Computed values

PBEsol on r2SCAN geometries predicts that the model's 3 Hf atoms bonded to five O and one W in the monoclinic HfO2(010) in a stack of monoclinic HfO2(010) between W(110) electrodes (remark: atoms' shifts narrowly missed their lab check; one small model of the interface; the shift's zero is unsure by a few tenths of an eV; the frozen core made Hf's shifts 21% too large in test molecules) has an average initial-state Hf 4f core-level shift relative to the mean binding energy 3–5.5 Å from the metal in monoclinic HfO₂(010) of -0.38 eV, a Hf 4f ΔBE (initial state, minimum, ref. mean BE in m-HfO₂(010) at 3–5.5 Å from the metal) of -0.62 eV and a max. initial-state Hf 4f BE shift vs. the mean line in m-HfO₂(010) 3–5.5 Å from the metal of -0.19 eV.
PBEsol on r2SCAN geometries gives the model's 5 Hf atoms bonded to six O and one Pt in the monoclinic HfO2(010) in a stack of monoclinic HfO2(010) between Pt(111) electrodes (remark: atoms' shifts narrowly missed their lab check; one small model of the interface; the shift's zero is unsure by a few tenths of an eV; the frozen core made Hf's shifts 21% too large in test molecules) an average initial-state Hf 4f core-level shift relative to the mean binding energy 3–5.5 Å from the metal in monoclinic HfO₂(010) of 0.17 eV, a Hf 4f ΔBE (initial state, minimum, ref. mean BE in m-HfO₂(010) at 3–5.5 Å from the metal) of 0.04 eV and a max. initial-state Hf 4f BE shift vs. the mean line in m-HfO₂(010) 3–5.5 Å from the metal of 0.32 eV.
PBEsol on HSE06 geometries predicts that the model's 3 Hf atoms bonded to eight O in the amorphous HfO2 in a stack of HfO2 on Ge(001) (remark: atoms' shifts narrowly missed their lab check; one small model of the interface; the frozen core made Hf's shifts 21% too large in test molecules) has a ⟨ΔEB⟩ of Hf 4f (initial state, zero at the mean line inside the amorphous HfO₂) of 0.32 eV, a lowest initial-state contribution to the hafnium 4f chemical shift from the mean peak position inside the amorphous HfO₂ of 0.25 eV and a maximum initial-state Hf 4f core-level shift relative to the mean line inside the amorphous HfO₂ of 0.42 eV.
PBEsol on r2SCAN geometries gives the model's 4 Hf atoms bonded to five O in the monoclinic HfO2(010) in a stack of monoclinic HfO2(010) between Mo(110) electrodes (remark: atoms' shifts narrowly missed their lab check; one small model of the interface; the shift's zero is unsure by a few tenths of an eV; the frozen core made Hf's shifts 21% too large in test molecules) an average initial-state Hf 4f core-level shift relative to the mean binding energy 3–5.5 Å from the metal in monoclinic HfO₂(010) of -0.13 eV, a Hf 4f ΔBE (initial state, minimum, ref. mean BE in m-HfO₂(010) at 3–5.5 Å from the metal) of -0.21 eV and a max. initial-state Hf 4f BE shift vs. the mean line in m-HfO₂(010) 3–5.5 Å from the metal of -0.09 eV.
PBEsol on HSE06 geometries gives the model's 2 Hf atoms bonded to eight O in the amorphous HfO2 in a stack of HfO2 on GaN(0001) (remark: atoms' shifts narrowly missed their lab check; one small model of the interface; the frozen core made Hf's shifts 21% too large in test molecules) a ⟨ΔEB⟩ of Hf 4f (initial state, zero at the mean line inside the amorphous HfO₂) of 0.44 eV, a lowest initial-state contribution to the hafnium 4f chemical shift from the mean peak position inside the amorphous HfO₂ of 0.21 eV and a maximum initial-state Hf 4f core-level shift relative to the mean line inside the amorphous HfO₂ of 0.67 eV.
PBEsol on r2SCAN geometries gives the model's 7 Hf atoms bonded to six O and one N in the amorphous HfO2 in a stack of HfO₂ (amorphous) contacted on both sides by TaN(001) (remark: atoms' shifts narrowly missed their lab check; one small model of the interface; the shift's zero is unsure by a few tenths of an eV; the frozen core made Hf's shifts 21% too large in test molecules) an average initial-state Hf 4f core-level shift relative to the mean line in amorphous HfO₂ 3 to 5.5 Å from the metal of -0.20 eV, a minimum Hf 4f initial-state CLS with respect to the average line position 3–5.5 Å from the metal in a-HfO₂ of -0.49 eV and a highest Hf 4f binding energy shift in the initial-state approximation, relative to the average binding energy in amorphous HfO₂ at 3–5.5 Å from the metal of 0.20 eV.
PBEsol on HSE06 geometries predicts that the model's 17 Hf atoms bonded to six O in the amorphous HfO2 in a stack of HfO2/SiO2 on Si(001) (model 2) (remark: atoms' shifts narrowly missed their lab check; one small model of the interface; the frozen core made Hf's shifts 21% too large in test molecules) has a ⟨ΔEB⟩ of Hf 4f (initial state, zero at the mean line inside the amorphous HfO₂) of -0.07 eV, a lowest initial-state contribution to the hafnium 4f chemical shift from the mean peak position inside the amorphous HfO₂ of -0.67 eV and a maximum initial-state Hf 4f core-level shift relative to the mean line inside the amorphous HfO₂ of 0.58 eV.
PBEsol on r2SCAN geometries gives the model's 9 Hf atoms bonded to six O in the amorphous HfO2 in a stack of amorphous HfO₂ film between (0001)-oriented ruthenium electrodes (remark: atoms' shifts narrowly missed their lab check; one small model of the interface; the stack has a lower, rebuilt form; the shift's zero is unsure by a few tenths of an eV; the frozen core made Hf's shifts 21% too large in test molecules) an average initial-state Hf 4f core-level shift relative to the mean line in amorphous HfO₂ 3 to 5.5 Å from the metal of -0.05 eV, a minimum Hf 4f initial-state CLS with respect to the average line position 3–5.5 Å from the metal in a-HfO₂ of -0.42 eV and a highest Hf 4f binding energy shift in the initial-state approximation, relative to the average binding energy in amorphous HfO₂ at 3–5.5 Å from the metal of 0.21 eV.
PBEsol on r2SCAN geometries predicts that the model's 3 Hf atoms bonded to six O and one N in the monoclinic HfO2(010) in a stack of TiN(001)/monoclinic HfO₂(010)/TiN(001) capacitor (remark: atoms' shifts narrowly missed their lab check; one small model of the interface; the stack has a lower, rebuilt form; the shift's zero is unsure by a few tenths of an eV; the frozen core made Hf's shifts 21% too large in test molecules) has an average initial-state Hf 4f core-level shift relative to the mean binding energy 3–5.5 Å from the metal in monoclinic HfO₂(010) of 0.13 eV, a Hf 4f ΔBE (initial state, minimum, ref. mean BE in m-HfO₂(010) at 3–5.5 Å from the metal) of -0.18 eV and a max. initial-state Hf 4f BE shift vs. the mean line in m-HfO₂(010) 3–5.5 Å from the metal of 0.56 eV.
PBEsol on r2SCAN geometries predicts that the model's 13 Hf atoms bonded to seven O in the amorphous HfO2 in a stack of amorphous HfO₂/amorphous SiO₂ stack sandwiched between TiN(001) electrodes with 1.7 additional oxygen atoms/nm² (remark: atoms' shifts narrowly missed their lab check; one small model of the interface; the shift's zero is unsure by a few tenths of an eV; the frozen core made Hf's shifts 21% too large in test molecules) has an average initial-state Hf 4f core-level shift relative to the mean line in amorphous HfO₂ 3 to 5.5 Å from the metal of 0.38 eV, a minimum Hf 4f initial-state CLS with respect to the average line position 3–5.5 Å from the metal in a-HfO₂ of -0.41 eV and a highest Hf 4f binding energy shift in the initial-state approximation, relative to the average binding energy in amorphous HfO₂ at 3–5.5 Å from the metal of 0.83 eV.
PBEsol on r2SCAN geometries predicts that the model's 3 Hf atoms bonded to five O and one Al in the monoclinic HfO2(001) in a stack of m-HfO₂(001) between two Ti₃AlC(001) contacts (remark: atoms' shifts narrowly missed their lab check; one small model of the interface; the stack's own moments are left out; the shift's zero is unsure by a few tenths of an eV; the frozen core made Hf's shifts 21% too large in test molecules) has an average initial-state Hf 4f core-level shift relative to the mean binding energy 3–5.5 Å from the metal in monoclinic HfO₂(001) of -0.23 eV, a Hf 4f ΔBE (initial state, minimum, ref. mean BE in m-HfO₂(001) at 3–5.5 Å from the metal) of -0.30 eV and a max. initial-state Hf 4f BE shift vs. the mean line in m-HfO₂(001) 3–5.5 Å from the metal of -0.18 eV.
PBEsol on HSE06 geometries predicts that the model's 2 Hf atoms bonded to eight O in the amorphous HfO2 in a stack of amorphous La2O3 on amorphous HfO2 (remark: atoms' shifts narrowly missed their lab check; one small model of the interface; the frozen core made Hf's shifts 21% too large in test molecules) has a ⟨ΔEB⟩ of Hf 4f (initial state, zero at the mean line inside the amorphous HfO₂) of 0.29 eV, a lowest initial-state contribution to the hafnium 4f chemical shift from the mean peak position inside the amorphous HfO₂ of 0.26 eV and a maximum initial-state Hf 4f core-level shift relative to the mean line inside the amorphous HfO₂ of 0.32 eV.
PBEsol on HSE06 geometries gives the model's 14 Hf atoms bonded to seven O in the amorphous HfO2 in a stack of amorphous SiO₂ capped with amorphous HfO₂ (remark: atoms' shifts narrowly missed their lab check; one small model of the interface; the frozen core made Hf's shifts 21% too large in test molecules) a ⟨ΔEB⟩ of Hf 4f (initial state, zero at the mean line inside the amorphous HfO₂) of 0.02 eV, a lowest initial-state contribution to the hafnium 4f chemical shift from the mean peak position inside the amorphous HfO₂ of -0.40 eV and a maximum initial-state Hf 4f core-level shift relative to the mean line inside the amorphous HfO₂ of 0.52 eV.